Computed values

| compound | space group | case | theory | remark | energy of formation [eV per atom] |
|---|---|---|---|---|---|
| W₂SnS₈ | P-3m1 | - | HSE06+D3(BJ) | doubtful: it includes the strain energy of another functional's geometry | -0.09 |
| NiVSi | Pnma | - | PBEsol | - | -0.65 |
| Ta₂ZrSiC₄ | P3m1 | - | PET-MAD-S 1.6 (machine-learned potential) | - | -0.19 |
| W3PtS6Se2 | P3m1 | - | MACE-MPA-0 (machine-learned potential) | doubtful: it includes the strain energy of another functional's geometry | -0.38 |
| Ga2TeSe | P3m1 | - | BEEF-vdW | - | -0.47 |
| InSb₂Se₄ | C2/m | ordered C2/m structure with 47% unlike-atom pairs | rev-vdW-DF2 | - | -0.30 |
| ordered Hf₀.₅Zr₀.₅Mg₂ | Immm | - | PBEsol | - | 0.14 |
| Ga3AsBi2 | P4/mmm | - | PBEsol | - | 0.09 |